Q: What does transition-state theory on rev-vdW-DF2//r²SCAN+rVV10 give for the reaction [C11H19O2]* + HfCp(NMe2)3 → NMe2* + [C11H19O2]Hf(C5H5)(NMe2)2* (HfCp(NMe2)3 = (cyclopentadienyl)tris(dimethylamido)hafnium) at a full inhibitor layer of 2,2,6,6-tetramethyl-3,5-heptanedione (enol) (bound by Hthd + OH* → C11H19O2* + H2O; 1.4 per nm²), less one molecule per cell, on a-SiO₂ slab with 4.1 surface OH per nm² (1.45 nm² supercell, gas pressure 10 Pa) (remark: not checked against measurements; an unconfirmed saddle; one patch of a glass that a learned potential made; other bonds change too; the slab has a lower form; with estimated vibrations)?
A: The log10 of net reaction events per site per second at 150 °C, disregarding competing reactions is -31.9, the log10 of net reaction events per site per second at 250 °C, disregarding competing reactions is -26.8 and the log10 of net reaction events per site per second at 350 °C, disregarding competing reactions is -23.3.

Q: What does transition-state theory on optB88-vdW//r²SCAN+rVV10 give for the reaction HfCp(NMe2)3 → Hf(C5H5)(NMe2)2* + NMe2* (HfCp(NMe2)3 = (cyclopentadienyl)tris(dimethylamido)hafnium) at a full inhibitor layer of thiophene (bound by thiophene → C4H4S*; 2.5 per nm²), less one molecule per cell, on bare Ru(0001) (1.57 nm² cell, gas at 10 Pa) (remark: not checked against measurements; no saddle was found; the product can fall back, so it assumes a further step that takes 1 s; the products lie above the transition state; with estimated vibrations)?
A: The log10 of net reaction events per site per second at 150 °C, disregarding competing reactions is -17.4, the log10 of net reaction events per site per second at 250 °C, disregarding competing reactions is -18.0 and the log10 of net reaction events per site per second at 350 °C, disregarding competing reactions is -18.4.

Task: estimate the transition-state theory on optB88-vdW//r²SCAN+rVV10 result for the reaction N-H* + Ru(cymene)(chd) → N-Ru(cymene)(chd·H)* (Ru(cymene)(chd) = (1,3-cyclohexadiene)(p-cymene)ruthenium) at a full inhibitor layer of acetylacetone (enol) (bound by Hacac + NH2* → C5H7O2* + NH3; 3.4 per nm²) on NH₂/NH-terminated amorphous Si₃N₄ (4.3 NH₂/nm², 4.3 NH/nm²) (1.16 nm² supercell, gas pressure 10 Pa) (remark: not checked against measurements; from a constrained structure, not a true saddle; its edge-sharing tetrahedra may be unusually reactive; one patch of a glass that a learned potential made; the final products' energy is unknown; the slab has a lower form; with estimated vibrations).
Answer: log10 of net reaction events per site per second at 150 °C, disregarding competing reactions -59.6, log10 of net reaction events per site per second at 250 °C, disregarding competing reactions -48.4 and log10 of net reaction events per site per second at 350 °C, disregarding competing reactions -40.7

Q: What does transition-state theory on r²SCAN+rVV10 give for the reaction C5H13O2Si* → C3H7* + C2H6O2Si* at a full inhibitor layer of trimethoxy(propyl)silane (bound by Si(nPr)(OMe)3 → SiC5H13O2* + CH2O* + ½ H2; 2.0 per nm²) on clean (110) facet of W (slab cell with a surface area of 1.48 nm²) (remark: this method missed its lab check on layers' densities and losses; an unconfirmed saddle; the product can fall back, so it assumes a further step that takes 1 s; the products may lie far above their lowest places; with estimated vibrations)?
A: The log10 of net reaction events per site per second at 150 °C, disregarding competing reactions is -13.0, the log10 of net reaction events per site per second at 250 °C, disregarding competing reactions is -10.5, the log10 of net reaction events per site per second at 350 °C, disregarding competing reactions is -8.8 and the log10 of net reaction events per site per second at 450 °C, disregarding competing reactions is -7.6.

Q: What does transition-state theory on rev-vdW-DF2//r²SCAN+rVV10 give for the reaction [C4H12NSi]* + Mo(CO)6 → [C4H12NSi]Mo(CO)5* + CO at a full inhibitor layer of bis(dimethylamino)dimethylsilane (bound by SiMe2(NMe2)2 + H* → SiC4H12N* + C2H7N; 1.8 per nm²) on a-Al₂O₃ slab with 7.2 surface OH per nm² (1.11 nm² supercell, gas pressure 10 Pa) (remark: not checked against measurements; an unconfirmed saddle; one patch of a glass that a learned potential made; the slab has a lower form; with estimated vibrations)?
A: The log10 of net reaction events per site per second at 150 °C, disregarding competing reactions is -18.5, the log10 of net reaction events per site per second at 250 °C, disregarding competing reactions is -15.2 and the log10 of net reaction events per site per second at 350 °C, disregarding competing reactions is -12.8.

Task: estimate the transition-state theory on optB88-vdW//r²SCAN+rVV10 result for the reaction C6H11* + H2 → C6H12 + H* at a full inhibitor layer of 3-hexyne (bound by hexyne + H* → C6H11*; 2.5 per nm²) on amorphous HfO2 with 6.7 OH per nm² (1.19 nm² cell, gas at 10 Pa) (remark: r2SCAN+rVV10 missed its lab check on layers' densities and losses; a higher saddle may lie on the way; one patch of a glass that a learned potential made; with estimated vibrations).
Answer: log10 of net reaction events per site per second at 150 °C, disregarding competing reactions -32.2, log10 of net reaction events per site per second at 250 °C, disregarding competing reactions -25.4, log10 of net reaction events per site per second at 350 °C, disregarding competing reactions -20.9 and log10 of net reaction events per site per second at 450 °C, disregarding competing reactions -17.6